crystal; symmetry; system; method; remark; surface energy γ [J/m^2]
Fe3 La1 Ta2; P4/mmm, no. 123; (101)-oriented surface, t_film = 11.6 Å; PET-OMat-S (machine-learned potential); -; 1.96
Ag3SiTe4; I-42m; (100) surface, 9.2 Å film; r2SCAN; doubtful: the cells may differ in a second way, such as a distortion that only some of them made, so their differences needn't come from the stated change; 0.39
DyCu2Si2; I4/mmm; (100) surface, 5.9 Å film; PBEsol; -; 1.78
Sc3GeTe2; Fddd; (001) surface, 6.0 Å film; HISS; doubtful: it includes the strain energy of another functional's geometry; 1.48
HgZn4S3Te2; Cm; (010) surface, 6.1 Å film; PBEsol; -; 0.35
Ag1 Ni1 O2; C2/c, no. 15; (001)-oriented surface, t_film = 7.4 Å; PET-OMat-S (machine-learned potential); -; 0.54
Mo1 Nb2 Ta1 W2; Amm2, no. 38; (010)-oriented surface, t_film = 9.0 Å; HSE06; doubtful: it includes the strain energy of another functional's geometry; 3.02
Mo4 Nb1; Fmmm, no. 69; (010)-oriented surface, t_film = 6.7 Å; r2SCAN; -; 2.97
Ca3 Sr4 Zn2; C2/m, no. 12; (010)-oriented surface, t_film = 4.2 Å; r2SCAN; -; 0.47
Ru4 Ta5 W1; P4/mmm, no. 123; (110)-oriented surface, t_film = 9.0 Å; SOGGA; doubtful: it includes the strain energy of another functional's geometry; 2.66
Hf1 Sc1 Sn1; P4/nmm, no. 129; (100)-oriented surface, t_film = 12.5 Å; HSE06; doubtful: it includes the strain energy of another functional's geometry; 1.68
Ba3 Pb5; Cmcm, no. 63; (100)-oriented surface, t_film = 11.1 Å; r2SCAN; -; 0.50